PBEsol run on cubic ScHfPtPd (F-43m, cubic), neutral Sc vacancy, 32-atom supercell finished: DOS near E_F (about ±0.4 eV) = 0.728 states/eV per atom
PBEsol run on YbNiSb half-Heusler (remark: doubtful) finished: DOS near E_F (about ±0.4 eV) = 4.457 states/eV per atom
r²SCAN run on hexagonal Ru3Pt (P63/mmc, hexagonal), Pd-on-Ru substitution, 1/18 substitution finished: DOS near E_F (about ±0.4 eV) = 1.102 states/eV per atom
LDA run on AlB2-type titanium diboride (P6/mmm, hexagonal) finished: DOS near E_F (about ±0.4 eV) = 0.140 states/eV per atom
PBEsol run on hexagonal LaV6Sn6 (P6/mmm, hexagonal) finished: DOS near E_F (about ±0.4 eV) = 0.685 states/eV per atom, Voigt–Reuss–Hill shear modulus = 86.92 GPa, Young's modulus (Voigt–Reuss–Hill average) = 213.1 GPa, elastic stiffness constant C11 = 240.5 GPa, elastic stiffness constant C12 = 75.89 GPa, elastic stiffness constant C13 = 63.95 GPa
r²SCAN run on tetragonal WMo8 (I4/mmm, tetragonal), neutral C interstitial, 27-atom supercell finished: DOS near E_F (about ±0.4 eV) = 0.622 states/eV per atom
vdW-DF2 run on cubic ZrAuCu4 (F-43m, cubic), neutral antisite Au on the Cu sublattice, 24-atom supercell finished: DOS near E_F (about ±0.4 eV) = 0.458 states/eV per atom
r²SCAN run on MgMoPd6 (P4/mmm), neutral Pd vacancy (next to 2 Mg, 2 Mo and 8 Pd), 32-atom cell finished: DOS near E_F (about ±0.4 eV) = 0.565 states/eV per atom